First-principles data

| compound | symmetry | system | method | remark | result |
|---|---|---|---|---|---|
| VSe2 | No. 166 | - | vdW-DF2 | - | density of electronic states g(E) within roughly 0.4 eV on either side of the Fermi level 0.819 states/eV per atom; near-EF spin polarization 69.94 %; maximum atom-resolved spin moment 1.196 μ_B |
| Sc6As2PSe3 | No. 12 | +1.2% uniaxial strain along [100] | GGA-PBEsol | - | density of electronic states g(E) within roughly 0.4 eV on either side of the Fermi level 0.396 states/eV per atom; E_strained − E_unstrained 1.248 meV/atom; uniaxial stress (tension positive) 1.736 GPa |
| Mn2AlPd9 | No. 164 | - | rVV10 | - | density of electronic states g(E) within roughly 0.4 eV on either side of the Fermi level 0.861 states/eV per atom; near-EF spin polarization 3.12 %; maximum atom-resolved spin moment 3.764 μ_B |
| Hf3Se4Te2 | No. 12 | - | rVV10 | - | density of electronic states g(E) within roughly 0.4 eV on either side of the Fermi level 0.181 states/eV per atom |
| TaCo2Cu | No. 71 | - | r²SCAN | - | density of electronic states g(E) within roughly 0.4 eV on either side of the Fermi level 0.451 states/eV per atom; highest zone-center phonon frequency of the computed cell 271.3 cm^-1 |
| Y3InO | No. 221 | - | AM05 | - | density of electronic states g(E) within roughly 0.4 eV on either side of the Fermi level 0.607 states/eV per atom |
| rutile WO2 | - | - | AM05 | - | density of electronic states g(E) within roughly 0.4 eV on either side of the Fermi level 0.269 states/eV per atom |
| Zn5Ag3Al4 | No. 8 | - | r²SCAN | - | density of electronic states g(E) within roughly 0.4 eV on either side of the Fermi level 0.223 states/eV per atom; shear modulus (VRH average) 41.67 GPa; VRH Young's modulus 108.0 GPa; highest zone-center phonon frequency of the computed cell 283.9 cm^-1; Poisson's ratio (Hill) 0.296; polycrystalline longitudinal sound velocity 4.638 km s⁻¹ |
| HfPt2 | No. 69 | - | r²SCAN | - | density of electronic states g(E) within roughly 0.4 eV on either side of the Fermi level 0.549 states/eV per atom |
| Cu3MoN4 | No. 31 | - | optB86b-vdW | - | density of electronic states g(E) within roughly 0.4 eV on either side of the Fermi level 0.734 states/eV per atom |
| Ga7P2Bi3Sb2 | No. 160 | - | GGA-PBEsol | - | density of electronic states g(E) within roughly 0.4 eV on either side of the Fermi level 0.105 states/eV per atom |
| ScCo2NiC | No. 123 | - | GGA-PBEsol | - | density of electronic states g(E) within roughly 0.4 eV on either side of the Fermi level 0.683 states/eV per atom |
| Sc2CoRu2Ir | No. 12 | - | r²SCAN | - | density of electronic states g(E) within roughly 0.4 eV on either side of the Fermi level 0.807 states/eV per atom; near-EF spin polarization -6.57 %; highest zone-center phonon frequency of the computed cell 310.9 cm^-1; maximum atom-resolved spin moment 1.518 μ_B |
| Hf6VMoSi4 | C2/m | - | r2SCAN+rVV10 | doubtful: the average over energy may be far from the value at the Fermi level itself, and can even change the other way | density of electronic states g(E) within roughly 0.4 eV on either side of the Fermi level 0.608 states/eV per atom |
| CoSnPb | No. 46 | - | WC | - | density of electronic states g(E) within roughly 0.4 eV on either side of the Fermi level 0.751 states/eV per atom |
| In5AlP4Bi2 | No. 156 | - | LDA | - | density of electronic states g(E) within roughly 0.4 eV on either side of the Fermi level 0.164 states/eV per atom |
| Sr4MnPdO6 | No. 12 | - | LDA | - | density of electronic states g(E) within roughly 0.4 eV on either side of the Fermi level 0.176 states/eV per atom; near-EF spin polarization -26.99 %; maximum atom-resolved spin moment 3.213 μ_B |
| Ta4W4CuRu | No. 65 | - | HSE | - | density of electronic states g(E) within roughly 0.4 eV on either side of the Fermi level 0.352 states/eV per atom; highest zone-center phonon frequency of the computed cell 222.8 cm^-1; excess enthalpy over a mechanical mixture of I4/mmm Ta2W2Ru and I4/mmm Ta2W2Cu 4.924 meV/atom |
| MnAlIn | No. 74 | - | GGA-PBEsol | not the ground state | density of electronic states g(E) within roughly 0.4 eV on either side of the Fermi level 0.609 states/eV per atom; near-EF spin polarization -17.85 %; shear modulus (VRH average) 63.31 GPa; VRH Young's modulus 151.7 GPa; highest zone-center phonon frequency of the computed cell 330.3 cm^-1; maximum atom-resolved spin moment 1.707 μ_B |
| Sc2Pd2Zn | No. 12 | - | GGA-PBEsol | - | density of electronic states g(E) within roughly 0.4 eV on either side of the Fermi level 0.697 states/eV per atom |
| CoNi2Ga | No. 123 | - | SCAN+rVV10 | - | density of electronic states g(E) within roughly 0.4 eV on either side of the Fermi level 0.580 states/eV per atom; near-EF spin polarization -45.57 %; maximum atom-resolved spin moment 1.757 μ_B |
| Hf3SnSe6Te2 | P2/m | - | mBEEF | - | density of electronic states g(E) within roughly 0.4 eV on either side of the Fermi level 0.148 states/eV per atom |
| Zr2In | No. 194 | - | r²SCAN | - | density of electronic states g(E) within roughly 0.4 eV on either side of the Fermi level 0.965 states/eV per atom |
| SrAuAg | No. 2 | - | HSE | - | density of electronic states g(E) within roughly 0.4 eV on either side of the Fermi level 0.312 states/eV per atom |